Calculated properties

Within r2SCAN+rVV10, strontium gold selenide (SrAu2Se2) (#141) is found to have a mean atoms-in-molecules (AIM) basin volume for Sr of 19.3 Å³, a mean atoms-in-molecules (AIM) basin volume for Au of 27.0 Å³ and a mean atoms-in-molecules (AIM) basin volume for Se of 28.7 Å³.
CaCrO4 (Cmcm) was studied in r2SCAN, where its mean atoms-in-molecules (AIM) basin volume for Ca equals 11.9 Å³, its mean atoms-in-molecules (AIM) basin volume for Cr equals 6.9 Å³ and its mean atoms-in-molecules (AIM) basin volume for O equals 15.8 Å³.
the Ba-Ag-In compound Ba12Ag6In (#204) was studied in r2SCAN, where its mean atoms-in-molecules (AIM) basin volume for Ba equals 39.0 Å³, its mean atoms-in-molecules (AIM) basin volume for Ag equals 41.5 Å³ and its mean atoms-in-molecules (AIM) basin volume for In equals 71.3 Å³.
Mg2In9Ga (P4/mmm) was studied in r2SCAN, where its mean atoms-in-molecules (AIM) basin volume for Mg equals 8.6 Å³, its mean atoms-in-molecules (AIM) basin volume for In equals 28.0 Å³ and its mean atoms-in-molecules (AIM) basin volume for Ga equals 22.4 Å³.
the La-Ni-Sn compound LaNi3Sn2 (#189) was studied in r2SCAN, where its mean atoms-in-molecules (AIM) basin volume for La equals 21.5 Å³, its mean atoms-in-molecules (AIM) basin volume for Ni equals 15.2 Å³ and its mean atoms-in-molecules (AIM) basin volume for Sn equals 21.5 Å³.
iron iridium germanide (Fe6IrGe) (#123) was studied in r2SCAN, where its mean atoms-in-molecules (AIM) basin volume for Fe equals 11.1 Å³, its mean atoms-in-molecules (AIM) basin volume for Ir equals 18.6 Å³ and its mean atoms-in-molecules (AIM) basin volume for Ge equals 15.4 Å³.
Ba3Zn3Ga (C2/m) was studied in r2SCAN, where its mean atoms-in-molecules (AIM) basin volume for Ba equals 33.2 Å³, its mean atoms-in-molecules (AIM) basin volume for Zn equals 31.8 Å³ and its mean atoms-in-molecules (AIM) basin volume for Ga equals 27.3 Å³.
Within r2SCAN, Sc2Cr4Si3C3 (C2/c) is found to have a mean atoms-in-molecules (AIM) basin volume for Sc of 9.9 Å³, a mean atoms-in-molecules (AIM) basin volume for Cr of 9.3 Å³, a mean atoms-in-molecules (AIM) basin volume for Si of 17.7 Å³ and a mean atoms-in-molecules (AIM) basin volume for C of 10.8 Å³.
the La-Ir-Pd compound La8IrPd2 (#12) was studied in r2SCAN, where its mean atoms-in-molecules (AIM) basin volume for La equals 32.8 Å³, its mean atoms-in-molecules (AIM) basin volume for Ir equals 33.5 Å³ and its mean atoms-in-molecules (AIM) basin volume for Pd equals 33.0 Å³.
Within r2SCAN, gadolinium yttrium silver oxide (GdYAg2O4) (#164) is found to have a mean atoms-in-molecules (AIM) basin volume for Ag of 24.3 Å³, a mean atoms-in-molecules (AIM) basin volume for Gd of 14.7 Å³, a mean atoms-in-molecules (AIM) basin volume for Y of 12.8 Å³ and a mean atoms-in-molecules (AIM) basin volume for O of 14.7 Å³.
the Mg-Zr-In compound MgZrIn2 (#65) was studied in r2SCAN, where its mean atoms-in-molecules (AIM) basin volume for Mg equals 7.7 Å³, its mean atoms-in-molecules (AIM) basin volume for Zr equals 19.8 Å³ and its mean atoms-in-molecules (AIM) basin volume for In equals 30.2 Å³.
Within r2SCAN, Hf3ZrBN3 (#221) is found to have a mean atoms-in-molecules (AIM) basin volume for Hf of 11.5 Å³, a mean atoms-in-molecules (AIM) basin volume for Zr of 11.4 Å³, a mean atoms-in-molecules (AIM) basin volume for B of 14.2 Å³ and a mean atoms-in-molecules (AIM) basin volume for N of 12.6 Å³.
Within r2SCAN, the Sr-Sc-Pt-Zn compound SrScPt2Zn2 (#164) is found to have a mean atoms-in-molecules (AIM) basin volume for Sr of 20.1 Å³, a mean atoms-in-molecules (AIM) basin volume for Sc of 10.7 Å³, a mean atoms-in-molecules (AIM) basin volume for Pt of 29.4 Å³ and a mean atoms-in-molecules (AIM) basin volume for Zn of 16.8 Å³.
the Cd-Bi compound CdBi2 (#12) was studied in r2SCAN+rVV10, where its mean atoms-in-molecules (AIM) basin volume for Cd equals 23.8 Å³ and its mean atoms-in-molecules (AIM) basin volume for Bi equals 32.8 Å³.
the Ba-Ir-Ga compound BaIr4Ga6 (#187) was studied in r2SCAN, where its mean atoms-in-molecules (AIM) basin volume for Ba equals 22.4 Å³, its mean atoms-in-molecules (AIM) basin volume for Ir equals 21.8 Å³ and its mean atoms-in-molecules (AIM) basin volume for Ga equals 13.4 Å³.
Within r2SCAN+U, Fr2UF8 (I4/mmm) is found to have a mean atoms-in-molecules (AIM) basin volume for Fr of 40.7 Å³, a mean atoms-in-molecules (AIM) basin volume for U of 13.4 Å³ and a mean atoms-in-molecules (AIM) basin volume for F of 15.8 Å³.